As2TeSe2 (Pmn2_1); DFT-r2SCAN; net spin moment: 0.00 μ_B/atom
P2TeSe2 (C2/m); r2SCAN+rVV10; net spin moment: 0.00 μ_B/atom
Ta3AlO9 (C2/c); DFT-r2SCAN; net spin moment: 0.00 μ_B/atom
perovskite gadolinium manganite; r2SCAN+U; net spin moment: 0.60 μ_B/atom
TaSnS2 (P6_3/mmc); r2SCAN+rVV10; net spin moment: 0.00 μ_B/atom
MgLiSbO4 (P4_122); r2SCAN+rVV10; net spin moment: 0.00 μ_B/atom
MnLuSi (Pnma); DFT-r2SCAN; net spin moment: 0.00 μ_B/atom
Ag2Mn2FeP3O12 (C2); r2SCAN+U; net spin moment: 0.25 μ_B/atom
Ca2Ta2O7 (Fd-3m); DFT-r2SCAN; net spin moment: 0.00 μ_B/atom
MgHg2Se3 (Cmc21); r2SCAN+U; net spin moment: 0.00 μ_B/atom
GaFeBi2O6 (R3); DFT-r2SCAN; net spin moment: 0.00 μ_B/atom
cobalt borate phosphate (Cm); r2SCAN+U; net spin moment: 0.00 μ_B/atom